DFT results

r²SCAN predicts that BaSb2O6 (space group P-31m) has a K0 of 96 GPa. r²SCAN predicts that Mg2Ni3P (space group R-3m) has a K0 of 144 GPa. r²SCAN predicts that lanthanum cobalt arsenide (LaCo6As4) (space group P-6m2, No. 187) has a K0 of 104 GPa. r2SCAN+U gives bismuth zinc manganese oxide (Bi2ZnMnO6) (space group R3, No. 146) a K0 of 116 GPa. r²SCAN predicts that the Ti-In-Ga compound Ti5InGa4 (space group P4/mmm, No. 123) has a K0 of 122 GPa. r²SCAN predicts that the Zr-Rh-Cu compound ZrRhCu4 (space group F-43m, No. 216) has a K0 of 180 GPa. r²SCAN predicts that CuScZrS4 (space group Imma) has a K0 of 85 GPa. r²SCAN predicts that magnesium manganese sulfide (Mg6MnS8) (space group Fm-3m, No. 225) has a K0 of 71 GPa. r²SCAN predicts that the Sr-Zn-Ga compound Sr2Zn3Ga (space group Cm, No. 8) has a K0 of 40 GPa. r2SCAN+rVV10 gives TeSe2 (space group C2, No. 5) a K0 of 22 GPa. r²SCAN gives ruthenium zinc silicide (Ru2ZnSi) (space group Cmcm, No. 63) a K0 of 210 GPa. r²SCAN predicts that silver zinc iridium fluoride (AgZnIrF6) (space group P-31c, No. 163) has a K0 of 54 GPa. r²SCAN predicts that Y2Pd3AgGa4 (space group P-4m2) has a K0 of 111 GPa. r2SCAN+rVV10 predicts that Ga3AsSe3 (space group Cm, No. 8) has a K0 of 47 GPa. r²SCAN gives La2RhIrP2O2 (space group P-4m2) a K0 of 108 GPa. r²SCAN predicts that CrPd6Zn (space group P4/mmm) has a K0 of 169 GPa.